First-principles data

compound, symmetry, system, theory, remark, result
HfTi2TaSi4, Pmmm, -, DFT (PBE), -, "near-Fermi-level density of states (DOS, window half-width ≈ 0.2 eV) 0.588 states/eV per atom"
PtPdVSi, Pmc2_1, -, WC, -, "near-Fermi-level density of states (DOS, window half-width ≈ 0.2 eV) 0.834 states/eV per atom; spin polarization near E_F 29.57 %; maximum atom-resolved spin moment 0.997 Bohr magnetons"
SnSSe, R3m, in the unit cell of WSSe, r2SCAN+rVV10, -, "near-Fermi-level density of states (DOS, window half-width ≈ 0.2 eV) 0.505 states/eV per atom; Fermi-surface average of v_F 5.896 10⁵ m/s"
ordered Ti0.5Zr0.5N, P4/mmm, -, optB86b-vdW, -, "near-Fermi-level density of states (DOS, window half-width ≈ 0.2 eV) 0.411 states/eV per atom; Fermi-surface average of v_F 7.348 10⁵ m/s"
MgHfY2, Pmm2, under an applied pressure of 8 GPa, DFT (PBE), -, "near-Fermi-level density of states (DOS, window half-width ≈ 0.2 eV) 1.192 states/eV per atom"
HfMoSi2C4, P3m1, -, r2SCAN meta-GGA, doubtful, "near-Fermi-level density of states (DOS, window half-width ≈ 0.2 eV) 0.235 states/eV per atom"
SiZrCN, P4/mmm, -, DFT (PBE), -, "near-Fermi-level density of states (DOS, window half-width ≈ 0.2 eV) 0.164 states/eV per atom; Fermi-surface average of v_F 10.74 10⁵ m/s; G_H 149.8 GPa; Hill-averaged Young's modulus 362.1 GPa; stiffness matrix element C11 576.0 GPa; stiffness matrix element C12 62.71 GPa"
B2 NiAl, Pm-3m, "+2% [110] uniaxial strain, lateral dimensions fixed", WC, -, "near-Fermi-level density of states (DOS, window half-width ≈ 0.2 eV) 0.431 states/eV per atom; Fermi-surface average of v_F 6.880 10⁵ m/s"
Hf2ZrCr2N5, R3m, +1.5% biaxial strain in the (0001) plane, DFT-LDA, -, "near-Fermi-level density of states (DOS, window half-width ≈ 0.2 eV) 0.415 states/eV per atom; spin polarization near E_F 11.80 %; maximum atom-resolved spin moment 1.940 Bohr magnetons"
ordered NiGe0.25Si0.75, R3, -, PW91, -, "near-Fermi-level density of states (DOS, window half-width ≈ 0.2 eV) 0.337 states/eV per atom"
ordered HgS0.6Se0.4, R-3m, -, WC, doubtful, "near-Fermi-level density of states (DOS, window half-width ≈ 0.2 eV) 0.354 states/eV per atom"
HfTaZr2Si4, Pmmm, in the unit cell of HfTaTi2Si4, DFT (PBE), -, "near-Fermi-level density of states (DOS, window half-width ≈ 0.2 eV) 0.492 states/eV per atom"
ordered In0.5Al0.5As0.25Sb0.75, Imm2, under an applied pressure of 0.5 GPa, DFT (PBEsol), -, "near-Fermi-level density of states (DOS, window half-width ≈ 0.2 eV) 0.474 states/eV per atom"
WPI, P-6m2, -, RPBE, -, "near-Fermi-level density of states (DOS, window half-width ≈ 0.2 eV) 0.534 states/eV per atom"
LiAgB2C2, P-3m1, -, PBE+D3, -, "near-Fermi-level density of states (DOS, window half-width ≈ 0.2 eV) 0.085 states/eV per atom"
ordered Sn0.625Ge0.375, Cm, +3% uniaxial strain parallel to [010], rev-vdW-DF2, -, "near-Fermi-level density of states (DOS, window half-width ≈ 0.2 eV) 0.108 states/eV per atom"